DFT results

DFT (PBEsol) gives NbWAl10 [P312] (1 + 1 superlattice) (remark: doubtful) a density of states N(E) averaged over approximately EF ± 0.4 eV of 0.311 states/eV per atom.

MACE-MPA-0 (machine-learned potential) predicts that Mn6Hg2CN [P4/mmm] has an elastic stiffness c44 of 86.38 GPa, a maximum zone-centre vibrational frequency of the computational cell of 561.3 cm⁻¹, a Poisson's ratio (Hill) of 0.244, a polycrystalline longitudinal sound velocity of 4.725 km s⁻¹, a transverse acoustic velocity vT in polycrystalline form of 2.750 km s⁻¹ and a Debye temperature ΘD from the average sound velocity of 387.6 K.

WC gives MgNb3 [Pm-3n] (remark: doubtful: it includes the strain energy of another functional's geometry) a ΔEf of 0.29 eV per atom.

PBE+D3(BJ) gives α-BeCl2 [Ibam] (remark: doubtful: the result may have an error that comes from the set-up or the analysis) an effective mass of electrons of 0.68 m0.

DFT-LDA predicts that a two-dimensional crystal of GeSb2S4 (remark: doubtful) has a conduction band minimum below the vacuum level of 5.29 eV.

optB88-vdW predicts that HfTiZr2N4 [Pmm2] (1 + 1 superlattice) (remark: doubtful: it includes the strain energy of another functional's geometry) has a ΔEf of -1.86 eV per atom.

DFT (r2SCAN) predicts that La6LuSc [Pmm2] (1 + 1 superlattice) has a mean separation ⟨d⟩ between lutetium and its 12 closest neighbors of 3.677 Å.

PBE+D3(BJ) predicts that a two-dimensional crystal of Bi2SeTe2 (two layers, turned 180°, Te over Te) has a bilayer binding energy of 0.404 J/m².

HSEsol gives a two-dimensional crystal of ordered In0.5Ga0.5Se (two layers, turned 180°, Se over Se) (remark: doubtful) an IP of 6.35 eV.

DFT (PBE) predicts that CoNiAsP [P-3m1] (2 + 2 superlattice) has an average volume per atom of 13.2 Å³ per atom.

PBE+D3(BJ) gives a two-dimensional crystal of Pt3Se4Te2 (remark: doubtful) an E_vac − EF of 5.09 eV.

DFT (PBEsol) gives TiWSeS [P3m1] a ΔEf of -0.63 eV per atom.